Calculated properties

Compound	Symmetry	Method	Calculated energy gap [eV]
RbNa2CuS2	I4/mmm, No. 139	HSE06 hybrid DFT	3.1
TiNbN	Pmmn	HSE06 hybrid DFT	0.0